Relaxed structures from a DFT study of an O vacancy holding one H in amorphous In-Ga-Sn oxide (In:Ga:Sn = 1:1:1)

They can include metastable forms and reference structures, such as a clean host or a free molecule. Learned potentials proposed many of the starting structures, and made any amorphous part.

A periodic cell (Ga19In19O95Sn19), relaxed in r2SCAN:
152
Lattice="12.4756 0 0 0 12.4756 0 0 0 12.4756" pbc="T T T"
O 8.133 7.49 0.081
Sn 9.827 6.342 0.18
O 12.464 10.013 0.157
O 11.183 0.252 0.252
In 2.067 10.463 0.342
O 4.192 1.884 0.482
Sn 3.953 3.91 0.451
Sn 7.585 1.407 0.578
Sn 0.398 4.254 0.649
O 3.369 5.892 0.576
O 2.048 3.129 0.748
O 3.895 11.526 0.769
In 4.679 7.51 1.043
Ga 10.54 1.859 1.059
O 11.489 5.63 1.081
O 9.554 10.253 1.051
Ga 7.066 4.716 1.216
O 6.225 0.196 1.3
O 8.909 4.931 1.376
O 2.953 8.67 1.395
O 5.93 9.201 1.362
Sn 2.531 1.229 1.482
Sn 11.258 9.218 1.623
O 7.02 2.924 1.819
In 7.973 8.873 1.769
O 9.054 0.782 1.903
O 6.093 6.11 1.933
Sn 5.437 11.002 2.021
O 0.712 1.261 2.365
O 11.112 3.11 2.4
O 1.136 5.103 2.387
O 9.789 7.893 2.419
O 4.169 3.728 2.468
O 0.224 8.029 2.529
O 1.665 10.742 2.52
Ga 12.232 6.263 2.715
Ga 1.889 8.922 2.875
O 3.824 0.877 3.029
In 5.53 2.104 3.024
O 7.413 10.593 3.04
Ga 9.682 4.28 3.088
O 11.347 10.418 3.328
Ga 8.361 12.195 3.265
In 0.294 11.964 3.495
Ga 12.465 2.536 3.592
O 10.805 5.73 3.729
O 7.363 7.814 3.741
In 2.792 4.654 3.756
O 4.68 10.758 3.806
O 6.838 0.593 3.981
O 8.267 5.337 3.968
In 6.162 6.087 4.035
O 4.115 6.348 4.048
O 9.115 2.875 4.218
Sn 9.319 7.129 4.278
O 1.306 3.321 4.496
O 2.179 8.679 4.644
O 1.841 0.417 4.722
O 11.775 1.201 4.669
O 9.531 12.015 4.694
Sn 3.599 12.127 4.698
O 5.788 3.271 4.752
O 9.204 9.08 5.04
In 6.975 9.316 5.106
O 1.753 5.949 5.287
Sn 10.646 10.406 5.346
In 7.686 3.755 5.487
In 9.922 1.472 5.608
Ga 6.589 0.149 5.75
Sn 3.365 7.173 5.745
O 4.949 8.509 5.717
O 0.074 11.235 5.674
O 4.795 0.828 5.932
O 3.292 3.952 5.889
O 11.705 4.004 5.985
O 6.726 5.546 6.027
O 11.924 8.811 6.021
O 9.924 6.695 6.155
O 3.128 10.806 6.189
Sn 1.332 9.662 6.266
O 6.227 10.89 6.299
In 0.673 0.795 6.375
Sn 1.202 4.348 6.39
O 8.028 0.91 6.532
Sn 4.749 2.815 6.481
Ga 4.644 9.927 6.842
O 9.218 3.156 6.913
O 7.379 8.196 6.942
Sn 10.369 4.894 7.112
Ga 11.159 7.722 7.249
O 2.263 8.091 7.151
O 4.466 6.328 7.348
O 10.014 10.714 7.315
O 6.487 2.957 7.422
O 11.283 1.013 7.488
O 1.008 2.608 7.467
O 11.905 6.148 7.723
Sn 6.678 6.442 7.79
O 2.12 0.357 7.859
Ga 8.003 2.077 7.996
O 8.706 5.563 8.237
In 8.695 9.181 8.196
O 1.763 5.038 8.325
O 1.158 10.143 8.26
O 3.872 2.982 8.373
O 4.258 9.673 8.618
Ga 11.943 2.397 8.707
Sn 3.734 5.081 8.818
O 10.466 8.348 8.834
Ga 2.436 1.921 8.897
O 11.048 4.003 8.933
In 10.883 11.864 8.851
O 8.372 0.619 9.192
O 5.77 5.087 9.154
In 2.328 8.487 9.21
O 7.02 7.625 9.447
O 7.513 10.245 9.425
Sn 2.137 11.523 9.387
O 8.397 3.111 9.657
In 12.437 5.702 9.68
Ga 9.216 4.842 9.861
O 3.286 6.796 9.944
O 0.915 2.24 9.977
O 3.298 0.582 10.084
O 10.906 1.311 10.082
O 0.567 7.716 10.063
In 5.677 9.341 10.097
O 0.277 11.952 10.053
Ga 7.429 11.859 10.221
In 6.42 3.675 10.505
O 10.341 10.672 10.533
Ga 9.186 1.659 10.609
In 11.604 8.989 10.746
O 2.562 10.081 10.741
O 3.556 4.27 10.833
O 10.504 5.684 10.863
O 5.802 11.332 10.887
O 7.852 5.271 11.111
Ga 7.012 6.917 11.168
O 6.471 1.699 11.29
Sn 0.121 0.998 11.411
Ga 2.664 5.884 11.371
O 0.949 5.258 11.476
O 5.428 7.788 11.541
In 4.666 0.355 11.663
O 8.491 12.43 11.688
Ga 9.995 11.409 12.205
O 9.169 2.453 12.306
O 11.902 2.683 12.389
O 5.812 4.398 12.359
O 10.859 8.028 12.432
O 1.671 0.213 12.452

A periodic cell (Ga19HIn19O94Sn19, charge +1), relaxed in r2SCAN:
152
Lattice="12.4756 0 0 0 12.4756 0 0 0 12.4756" pbc="T T T"
O 8.158 7.467 0.07
O 12.45 10.038 0.119
Sn 9.872 6.354 0.195
O 11.15 0.254 0.285
In 2.055 10.479 0.261
O 4.238 1.864 0.536
Sn 3.974 3.901 0.476
Sn 7.516 1.443 0.59
Sn 0.418 4.207 0.64
O 3.345 5.874 0.646
O 2.075 3.09 0.724
O 3.827 11.655 0.818
In 4.699 7.492 1.027
Ga 10.483 1.87 1.068
O 11.546 5.624 1.09
O 9.557 10.244 1.054
Ga 7.07 4.7 1.192
O 2.993 8.706 1.336
O 5.925 9.233 1.29
O 6.214 0.215 1.4
O 8.923 4.932 1.371
Sn 2.575 1.146 1.46
Sn 11.283 9.203 1.599
In 7.977 8.88 1.723
O 8.997 0.799 1.896
O 6.972 2.933 1.876
O 6.103 6.098 1.928
Sn 5.404 10.996 2.02
O 0.814 1.274 2.443
O 11.13 3.104 2.395
O 9.816 7.886 2.374
O 1.591 10.733 2.392
O 4.179 3.69 2.518
O 0.274 7.991 2.51
O 1.045 4.842 2.551
Ga 12.29 6.219 2.732
Ga 1.915 8.947 2.814
O 7.37 10.584 3.037
In 5.478 2.073 3.105
Ga 9.713 4.313 3.054
Ga 8.252 12.231 3.238
O 3.608 0.957 3.258
O 11.334 10.407 3.334
In 0.185 11.964 3.309
Ga 0.034 2.622 3.572
O 10.823 5.745 3.72
O 7.414 7.843 3.699
O 4.581 10.761 3.772
In 2.834 4.531 3.874
O 6.72 0.551 4
O 8.296 5.385 3.977
In 6.19 6.168 4.04
O 4.134 6.29 4.06
O 9.145 2.892 4.153
Sn 9.371 7.174 4.246
O 11.792 1.209 4.611
O 2.272 8.735 4.585
O 1.367 3.059 4.716
O 9.412 12.098 4.664
Sn 3.535 12.066 4.792
O 5.839 3.12 4.935
O 9.238 9.133 4.983
O 1.51 11.908 5.048
In 7.05 9.367 5.053
O 1.77 5.934 5.248
In 7.736 3.797 5.389
Sn 10.548 10.538 5.382
In 9.906 1.515 5.576
Sn 3.413 7.171 5.726
O 5.032 8.475 5.651
Ga 6.533 0.175 5.789
H 11.859 11.601 5.804
O 4.715 0.809 6.013
O 3.338 3.965 5.969
O 11.715 4.093 5.951
O 6.688 5.496 6.044
O 12.059 9.091 6.038
O 10.034 6.837 6.125
Sn 1.543 9.752 6.207
In 0.658 1.067 6.277
O 3.363 10.767 6.345
O 6.324 10.888 6.316
O 7.946 1.083 6.467
Sn 1.19 4.453 6.477
Sn 4.768 2.799 6.65
O 9.171 3.258 6.876
O 7.385 8.215 6.92
Ga 4.849 9.816 6.906
Sn 10.378 5.003 7.083
O 2.286 8.103 7.107
Ga 11.313 7.856 7.201
O 9.842 10.742 7.346
O 4.469 6.383 7.362
O 11.247 1.104 7.453
O 0.941 2.738 7.545
O 11.964 6.226 7.683
O 2.049 0.491 7.779
Sn 6.682 6.478 7.778
Ga 8.007 2.117 8.009
O 6.291 2.749 7.958
O 8.73 5.629 8.22
O 1.221 10.226 8.15
In 8.685 9.121 8.267
O 3.765 3.092 8.444
O 1.765 5.156 8.363
O 4.394 9.467 8.636
Ga 11.871 2.455 8.746
O 10.554 8.416 8.789
In 10.701 11.951 8.829
Ga 2.352 2.019 8.917
O 11.029 4.095 8.904
Sn 3.734 5.171 8.866
O 8.43 0.595 9.169
O 5.766 5.202 9.188
In 2.39 8.536 9.179
Sn 2.051 11.627 9.317
O 7.126 7.642 9.448
O 7.532 10.247 9.493
O 8.444 3.115 9.648
In 12.435 5.81 9.689
Ga 9.242 4.858 9.841
O 3.24 0.643 10.033
O 0.848 2.275 10.011
O 3.272 6.845 10.015
O 0.6 7.812 10.033
O 0.198 11.982 9.994
O 10.866 1.358 10.09
In 5.738 9.325 10.18
Ga 7.408 11.889 10.221
In 6.396 3.639 10.384
O 10.306 10.715 10.537
Ga 9.147 1.673 10.641
In 11.605 9.056 10.72
O 2.562 10.185 10.656
O 3.554 4.307 10.871
O 10.512 5.726 10.857
O 5.771 11.357 10.893
O 7.858 5.221 11.083
Ga 7.056 6.867 11.145
O 6.454 1.682 11.262
Sn 0.064 0.992 11.405
Ga 2.654 5.898 11.424
O 0.933 5.288 11.495
O 5.469 7.724 11.538
In 4.62 0.399 11.593
O 8.454 12.461 11.701
Ga 9.949 11.421 12.214
O 9.12 2.478 12.33
O 5.832 4.334 12.327
O 1.625 0.22 12.42
O 11.87 2.67 12.402
O 10.9 8.032 12.406

A periodic cell (Ga19HIn19O94Sn19, charge +1), relaxed in HSE06:
152
Lattice="12.4756 0 0 0 12.4756 0 0 0 12.4756" pbc="T T T"
O 8.158 7.463 0.085
O 12.451 10.014 0.141
Sn 9.851 6.334 0.165
O 11.145 0.273 0.275
In 2.049 10.473 0.289
O 4.229 1.861 0.549
Sn 3.981 3.895 0.476
Sn 7.517 1.443 0.592
Sn 0.434 4.229 0.631
O 3.389 5.874 0.612
O 2.08 3.101 0.751
O 3.819 11.638 0.822
In 4.702 7.503 1.022
O 9.556 10.253 1.045
Ga 10.488 1.886 1.055
O 11.508 5.598 1.063
O 6.249 0.083 1.189
Ga 7.052 4.698 1.226
O 5.927 9.222 1.332
O 8.904 4.934 1.373
O 2.987 8.69 1.356
Sn 2.562 1.159 1.458
Sn 11.265 9.217 1.607
In 7.979 8.89 1.736
O 8.987 0.803 1.89
O 6.934 2.909 1.874
O 6.1 6.108 1.948
Sn 5.408 10.995 2.02
O 11.128 3.093 2.406
O 1.103 4.992 2.443
O 9.807 7.935 2.415
O 1.594 10.718 2.413
O 0.814 1.247 2.469
O 4.175 3.724 2.514
O 0.246 8.022 2.507
Ga 12.262 6.252 2.676
Ga 1.907 8.934 2.83
O 7.374 10.586 3.043
In 5.445 2.135 3.15
Ga 9.719 4.328 3.052
O 3.612 0.963 3.236
Ga 8.26 12.224 3.225
O 11.323 10.43 3.345
In 0.204 11.945 3.326
Ga 0.01 2.577 3.588
O 10.823 5.764 3.691
O 7.425 7.856 3.728
In 2.809 4.598 3.826
O 4.574 10.784 3.757
O 6.691 0.549 3.928
O 8.303 5.404 3.98
In 6.199 6.197 4.048
O 4.153 6.295 4.087
O 9.148 2.921 4.165
Sn 9.377 7.18 4.256
O 1.346 3.199 4.601
O 2.253 8.716 4.603
O 11.804 1.214 4.673
O 9.415 12.108 4.657
Sn 3.523 12.072 4.768
O 5.869 3.123 4.959
O 9.243 9.133 5.025
O 1.518 11.942 5.046
In 7.059 9.355 5.088
O 1.809 5.93 5.291
In 7.752 3.831 5.403
Sn 10.54 10.548 5.389
In 9.891 1.527 5.567
Ga 6.526 0.182 5.733
O 5.027 8.474 5.672
Sn 3.426 7.155 5.75
H 11.87 11.589 5.809
O 3.329 3.897 5.928
O 4.709 0.81 5.963
O 11.731 4.117 5.978
O 6.714 5.529 6.04
O 10.055 6.829 6.115
O 12.066 9.115 6.075
Sn 1.558 9.714 6.236
O 3.347 10.764 6.308
O 6.31 10.899 6.289
In 0.611 0.935 6.368
O 7.933 1.082 6.434
Sn 1.225 4.387 6.436
Sn 4.762 2.781 6.64
O 9.174 3.254 6.876
O 7.381 8.22 6.948
Ga 4.829 9.833 6.897
Sn 10.4 5.009 7.099
O 2.318 8.095 7.132
Ga 11.3 7.868 7.214
O 4.476 6.338 7.355
O 9.848 10.757 7.351
O 11.228 1.076 7.484
O 0.938 2.675 7.499
O 11.933 6.251 7.728
O 2.064 0.449 7.824
Sn 6.674 6.467 7.787
O 6.282 2.735 7.915
Ga 7.99 2.109 7.991
O 8.736 5.621 8.205
O 1.267 10.219 8.17
O 1.761 5.102 8.334
In 8.688 9.136 8.258
O 3.751 3.07 8.424
O 4.396 9.476 8.631
Ga 11.875 2.449 8.739
O 10.54 8.443 8.79
Ga 2.365 1.985 8.934
O 11.036 4.085 8.903
Sn 3.724 5.138 8.851
In 10.699 11.943 8.856
O 8.416 0.601 9.15
O 5.756 5.161 9.168
In 2.387 8.532 9.202
O 7.089 7.622 9.442
Sn 2.058 11.614 9.371
O 8.432 3.117 9.642
O 7.598 10.204 9.576
In 12.45 5.804 9.685
Ga 9.237 4.856 9.824
O 0.847 2.269 9.997
O 3.257 6.814 9.984
O 0.59 7.811 10.039
O 0.205 12.002 9.999
O 3.229 0.631 10.09
O 10.86 1.362 10.099
In 5.748 9.334 10.154
Ga 7.42 11.885 10.202
In 6.412 3.662 10.417
Ga 9.136 1.676 10.634
O 10.348 10.715 10.555
In 11.594 9.03 10.75
O 2.545 10.164 10.685
O 10.504 5.726 10.84
O 5.744 11.393 10.761
O 3.564 4.288 10.87
O 7.86 5.245 11.067
Ga 7.054 6.889 11.152
O 6.465 1.719 11.283
Sn 0.063 1.003 11.405
Ga 2.675 5.878 11.411
O 0.946 5.288 11.486
O 5.478 7.766 11.543
In 4.661 0.385 11.633
O 8.471 0.002 11.667
Ga 9.95 11.436 12.211
O 9.117 2.475 12.332
O 5.836 4.347 12.345
O 1.597 0.224 12.448
O 11.899 2.678 12.416
O 10.875 8.022 12.431

A periodic cell (Ga19In19O95Sn19), relaxed in HSE06:
152
Lattice="12.4756 0 0 0 12.4756 0 0 0 12.4756" pbc="T T T"
O 8.142 7.485 0.093
O 11.179 0.26 0.24
Sn 9.819 6.328 0.17
O 0.003 9.982 0.174
Sn 3.959 3.912 0.449
In 2.075 10.459 0.352
O 4.166 1.886 0.462
Sn 7.577 1.407 0.576
Sn 0.405 4.265 0.635
O 3.391 5.894 0.557
O 3.917 11.482 0.742
O 2.049 3.151 0.75
In 4.681 7.52 1.036
O 9.572 10.247 1.035
Ga 10.533 1.862 1.051
O 11.473 5.607 1.07
O 6.227 0.156 1.232
Ga 7.051 4.716 1.241
O 8.894 4.935 1.376
O 2.952 8.658 1.407
O 5.94 9.186 1.394
Sn 2.514 1.265 1.478
Sn 11.259 9.221 1.633
O 6.991 2.911 1.814
In 7.985 8.884 1.776
O 9.04 0.781 1.891
O 6.08 6.111 1.952
Sn 5.448 10.994 2.01
O 0.716 1.255 2.383
O 11.09 3.091 2.408
O 1.136 5.125 2.361
O 4.147 3.726 2.462
O 9.786 7.928 2.451
O 0.213 8.028 2.531
O 1.661 10.73 2.524
Ga 12.219 6.264 2.692
Ga 1.883 8.914 2.881
O 3.809 0.894 3.008
In 5.512 2.124 3.042
O 7.42 10.603 3.016
Ga 9.677 4.286 3.09
O 11.354 10.427 3.334
Ga 8.36 12.195 3.258
In 0.31 11.958 3.503
Ga 12.45 2.523 3.594
O 10.796 5.739 3.708
In 2.783 4.661 3.755
O 7.376 7.825 3.768
O 4.677 10.797 3.783
O 6.829 0.592 3.957
O 8.265 5.352 3.968
In 6.169 6.116 4.047
O 4.127 6.324 4.087
O 9.11 2.895 4.234
Sn 9.323 7.131 4.285
O 1.272 3.36 4.468
O 1.841 0.418 4.731
O 11.773 1.201 4.689
O 2.17 8.664 4.65
O 9.533 12.015 4.689
Sn 3.596 12.142 4.68
O 5.795 3.266 4.764
O 9.219 9.077 5.073
In 6.992 9.293 5.152
O 1.783 5.931 5.317
Sn 10.653 10.412 5.348
In 7.683 3.771 5.491
In 9.912 1.473 5.599
Ga 6.589 0.149 5.727
O 4.95 8.504 5.728
O 0.084 11.226 5.668
Sn 3.371 7.165 5.761
O 4.796 0.83 5.908
O 3.276 3.884 5.862
O 11.721 4.025 6.012
O 6.745 5.565 6.032
O 11.929 8.828 6.045
O 9.943 6.681 6.145
O 3.129 10.807 6.157
Sn 1.341 9.659 6.265
O 6.226 10.889 6.281
In 0.674 0.779 6.384
Sn 1.217 4.323 6.387
O 8.022 0.918 6.515
Sn 4.749 2.805 6.48
Ga 4.631 9.933 6.831
O 9.217 3.163 6.909
O 7.388 8.198 6.975
Sn 10.379 4.894 7.124
O 2.287 8.107 7.154
O 4.468 6.296 7.343
Ga 11.151 7.724 7.25
O 10.029 10.729 7.318
O 6.482 2.952 7.404
O 11.296 1 7.499
O 1.007 2.592 7.462
O 11.884 6.158 7.751
Sn 6.678 6.431 7.8
O 2.12 0.348 7.868
Ga 7.996 2.085 7.985
O 8.712 5.562 8.233
In 8.71 9.207 8.191
O 1.769 5.022 8.315
O 1.186 10.152 8.251
O 3.859 2.981 8.358
O 4.272 9.668 8.61
Ga 11.944 2.391 8.705
Sn 3.732 5.072 8.818
O 10.458 8.363 8.826
Ga 2.436 1.91 8.899
O 11.055 3.999 8.934
In 10.918 11.854 8.856
O 5.765 5.058 9.143
O 8.332 0.638 9.187
In 2.321 8.492 9.213
O 6.979 7.606 9.447
Sn 2.135 11.526 9.397
O 7.561 10.211 9.489
O 8.396 3.117 9.658
In 12.44 5.706 9.679
Ga 9.212 4.845 9.855
O 3.269 6.789 9.93
O 0.909 2.227 9.974
O 3.286 0.576 10.097
O 10.897 1.302 10.083
O 0.556 7.723 10.057
In 5.685 9.346 10.078
O 0.287 11.968 10.053
Ga 7.428 11.859 10.209
In 6.435 3.689 10.523
O 10.386 10.671 10.539
Ga 9.176 1.655 10.602
O 2.541 10.082 10.736
O 3.56 4.274 10.832
In 11.599 8.97 10.777
O 5.777 11.361 10.802
O 10.496 5.683 10.862
O 7.849 5.288 11.1
Ga 7.016 6.936 11.176
O 6.472 1.724 11.309
Sn 0.119 1 11.411
Ga 2.671 5.878 11.364
O 0.95 5.267 11.471
O 5.441 7.823 11.549
In 4.67 0.347 11.672
O 8.492 12.43 11.67
Ga 9.994 11.415 12.196
O 9.162 2.439 12.304
O 11.921 2.68 12.405
O 5.814 4.403 12.369
O 1.658 0.222 12.473
O 10.854 8.011 12.456

A periodic cell (Ga19In19O95Sn19), relaxed in r2SCAN:
152
Lattice="12.4756 0 0 0 12.4756 0 0 0 12.4756" pbc="T T T"
O 8.14 7.482 0.062
Sn 9.84 6.347 0.192
O 12.45 10.023 0.164
O 11.175 0.237 0.267
In 2.055 10.452 0.346
O 4.2 1.861 0.492
Sn 3.976 3.885 0.468
Sn 7.573 1.399 0.586
O 3.391 5.869 0.603
Sn 0.404 4.222 0.682
O 2.07 3.115 0.813
O 3.862 11.552 0.813
In 4.686 7.502 1.026
Ga 10.54 1.844 1.071
O 11.494 5.615 1.099
O 9.543 10.242 1.061
Ga 7.073 4.682 1.151
O 6.231 0.156 1.275
O 8.916 4.917 1.361
O 2.954 8.659 1.39
O 5.917 9.201 1.361
Sn 2.553 1.177 1.489
Sn 11.257 9.217 1.63
O 7.022 2.91 1.845
In 7.964 8.859 1.751
O 9.048 0.766 1.913
O 6.113 6.084 1.89
Sn 5.428 10.998 2.041
O 0.731 1.23 2.376
O 11.158 3.108 2.386
O 1.153 5.096 2.409
O 9.786 7.88 2.408
O 4.239 3.737 2.507
O 0.226 8.029 2.534
O 1.659 10.725 2.525
Ga 12.252 6.262 2.719
Ga 1.898 8.91 2.877
Ga 9.727 4.296 3.047
O 7.41 10.567 3.049
O 3.832 0.887 3.067
In 5.545 2.106 3.088
O 11.332 10.416 3.338
Ga 8.36 12.17 3.268
In 0.294 11.944 3.509
Ga 0.013 2.507 3.596
O 10.817 5.736 3.733
O 7.366 7.811 3.73
In 2.815 4.617 3.781
O 4.665 10.753 3.822
O 8.275 5.349 3.944
O 6.816 0.543 3.969
In 6.171 6.104 4.004
O 4.13 6.33 4.055
O 9.182 2.884 4.178
Sn 9.332 7.138 4.276
O 1.309 3.305 4.515
O 2.173 8.657 4.647
O 1.829 0.398 4.744
O 11.772 1.187 4.674
O 9.512 12.015 4.717
Sn 3.594 12.128 4.727
O 5.882 3.104 4.929
O 9.2 9.078 5.03
In 6.97 9.318 5.092
O 1.787 5.908 5.303
In 7.766 3.795 5.398
Sn 10.635 10.405 5.361
In 9.921 1.478 5.609
Sn 3.369 7.166 5.748
O 4.949 8.505 5.713
O 0.064 11.223 5.689
Ga 6.57 0.14 5.751
O 3.333 3.867 5.905
O 4.781 0.788 5.995
O 11.704 4.006 6.013
O 6.682 5.474 6.035
O 11.912 8.802 6.026
O 9.912 6.691 6.158
O 3.121 10.787 6.2
Sn 1.327 9.646 6.274
O 6.236 10.877 6.306
In 0.654 0.777 6.395
Sn 1.217 4.316 6.407
O 7.979 1.002 6.484
Sn 4.78 2.764 6.627
Ga 4.646 9.918 6.849
O 9.156 3.193 6.904
O 7.379 8.162 6.912
Sn 10.367 4.901 7.135
O 2.251 8.071 7.154
Ga 11.138 7.729 7.264
O 9.981 10.703 7.315
O 4.448 6.334 7.354
O 11.239 1.024 7.489
O 0.982 2.59 7.487
O 11.878 6.162 7.754
Sn 6.666 6.436 7.782
O 2.103 0.349 7.877
O 6.304 2.717 7.939
Ga 8.004 2.057 8.02
In 8.657 9.158 8.208
O 1.734 5.054 8.332
O 8.69 5.558 8.253
O 1.159 10.125 8.267
O 3.775 3.024 8.428
O 4.257 9.644 8.621
Ga 11.927 2.395 8.724
Sn 3.701 5.108 8.844
O 10.44 8.357 8.844
Ga 2.404 1.906 8.935
O 11.037 4.001 8.944
In 10.783 11.888 8.862
O 8.454 0.574 9.178
O 5.74 5.151 9.178
In 2.318 8.479 9.215
O 7.049 7.644 9.435
O 7.467 10.289 9.364
Sn 2.106 11.513 9.402
O 8.436 3.088 9.677
In 12.427 5.703 9.704
Ga 9.2 4.833 9.881
O 0.896 2.234 10.001
O 3.255 6.796 9.984
O 3.284 0.563 10.1
O 10.91 1.314 10.1
O 0.551 7.72 10.073
In 5.68 9.338 10.098
O 0.242 11.936 10.05
Ga 7.416 11.877 10.226
In 6.38 3.59 10.373
O 10.311 10.665 10.544
Ga 9.194 1.649 10.636
In 11.592 9.001 10.743
O 2.557 10.075 10.751
O 3.532 4.267 10.857
O 10.491 5.684 10.873
O 5.811 11.303 10.926
O 7.817 5.238 11.104
Ga 7.017 6.894 11.144
O 6.489 1.638 11.258
Sn 0.11 0.975 11.419
Ga 2.649 5.866 11.411
O 0.932 5.251 11.511
O 5.439 7.774 11.528
In 4.668 0.336 11.667
O 8.495 12.431 11.691
Ga 9.983 11.399 12.218
O 9.167 2.445 12.334
O 5.83 4.282 12.308
O 11.91 2.662 12.399
O 10.873 8.026 12.439
O 1.661 0.196 12.451

A periodic cell (Ga19HIn19O94Sn19, net moment 1 μB), relaxed in r2SCAN:
152
Lattice="12.4756 0 0 0 12.4756 0 0 0 12.4756" pbc="T T T"
O 5.801 4.355 0.028
O 1.536 0.177 0.128
O 8.11 7.459 0.074
O 0.02 9.969 0.062
Sn 9.828 6.363 0.208
In 2.112 10.4 0.229
O 11.101 0.226 0.276
Sn 0.42 4.226 0.427
O 3.294 5.809 0.5
Sn 7.464 1.442 0.582
O 4.199 1.798 0.603
O 2.002 3.037 0.617
Sn 3.935 3.845 0.563
O 3.945 11.426 0.68
O 11.572 5.626 0.957
In 4.665 7.421 1.041
O 9.563 10.203 1.004
Ga 10.421 1.841 1.092
Ga 7.066 4.69 1.304
O 2.974 8.597 1.331
O 8.912 4.918 1.393
O 5.895 9.177 1.44
O 6.208 0.22 1.527
Sn 2.491 1.234 1.538
Sn 11.297 9.161 1.519
In 7.972 8.909 1.723
O 8.96 0.804 1.859
O 6.95 2.902 1.931
O 6.05 6.071 2.005
Sn 5.341 10.975 2.104
O 9.834 7.824 2.293
O 1.638 10.634 2.324
O 10.963 2.988 2.533
O 0.868 4.614 2.478
O 0.268 7.897 2.46
O 3.907 3.489 2.568
Ga 12.242 6.14 2.643
O 0.785 1.336 2.713
Ga 1.897 8.853 2.786
In 5.438 1.903 3.041
O 3.671 0.653 3.073
O 7.438 10.612 3.066
Ga 9.596 4.238 3.157
O 11.378 10.355 3.243
In 0.302 11.843 3.269
Ga 8.289 12.29 3.265
Ga 0.16 3.037 3.364
O 10.814 5.689 3.673
O 7.465 7.839 3.657
O 4.709 10.839 3.947
O 8.284 5.365 4.005
O 6.858 0.609 4.146
In 6.218 6.207 4.089
O 4.144 6.267 4.055
In 3.068 4.407 4.223
Sn 9.383 7.144 4.197
O 8.964 2.844 4.264
O 9.654 12.239 4.518
O 2.278 8.739 4.553
O 5.465 3.088 4.777
O 1.219 3.266 4.82
O 9.29 9.146 4.916
In 7.082 9.365 4.994
Sn 3.591 12.168 4.961
O 1.47 11.696 5.065
O 1.782 5.917 5.225
Sn 10.582 10.565 5.328
In 7.412 3.594 5.487
O 5.065 8.539 5.54
O 2.95 1.515 5.564
Sn 3.403 7.284 5.629
H 11.838 11.722 5.604
In 9.989 1.623 5.662
Ga 6.79 0.047 5.91
O 11.482 4.048 5.906
O 6.678 5.482 6.007
O 12.064 9.106 5.989
O 10.01 6.835 6.089
In 0.954 1.255 6.201
Sn 1.544 9.818 6.192
O 5.064 0.48 6.297
O 3.487 4.191 6.34
O 6.55 10.744 6.445
O 3.386 10.759 6.425
Sn 0.879 4.643 6.511
O 8.244 0.844 6.632
Sn 4.524 2.439 6.553
O 9.067 3.26 6.918
O 7.439 8.145 6.872
Ga 4.918 9.825 6.877
O 2.226 8.097 7.044
Sn 10.191 4.988 7.072
Ga 11.32 7.842 7.116
O 6.39 2.765 7.31
O 4.525 6.609 7.256
O 9.889 10.729 7.311
O 11.325 1.103 7.397
O 11.961 6.155 7.545
O 0.896 2.869 7.572
Sn 6.646 6.469 7.74
O 1.929 0.493 7.944
Ga 7.946 2.087 8.011
In 8.693 9.129 8.193
O 1.171 10.174 8.158
Sn 3.731 5.064 8.304
O 1.722 5.216 8.308
O 8.665 5.672 8.25
O 3.835 2.877 8.498
O 4.399 9.397 8.582
Ga 11.876 2.466 8.718
O 10.558 8.348 8.721
In 10.734 11.968 8.79
O 10.98 4.105 8.876
O 5.687 5.002 8.919
Ga 2.363 1.959 9.075
In 2.435 8.398 9.122
O 8.353 0.59 9.223
Sn 2.014 11.538 9.344
O 6.993 7.596 9.432
O 8.279 3.103 9.641
In 12.346 5.801 9.637
O 7.614 10.127 9.597
O 3.39 6.63 9.786
Ga 9.08 4.826 9.86
O 0.585 7.759 9.955
O 10.828 1.359 10.06
O 0.805 2.274 10.067
In 5.701 9.308 10.148
O 0.177 11.921 10.073
O 3.123 0.555 10.199
Ga 7.419 11.81 10.212
In 6.068 3.722 10.519
O 10.298 10.713 10.495
Ga 9.093 1.7 10.613
O 2.558 10.055 10.621
In 11.633 9.067 10.652
O 5.722 11.373 10.727
O 3.769 4.005 10.945
O 10.397 5.65 10.868
O 7.665 5.213 11.033
Ga 2.848 5.641 11.174
Ga 6.997 6.902 11.156
O 6.351 1.722 11.32
O 1.041 5.172 11.277
Sn 0.041 0.952 11.437
In 4.612 0.347 11.639
O 5.414 7.753 11.569
O 8.371 12.413 11.735
Ga 9.9 11.406 12.173
O 9.081 2.461 12.308
O 10.874 8.017 12.314
O 11.827 2.628 12.467
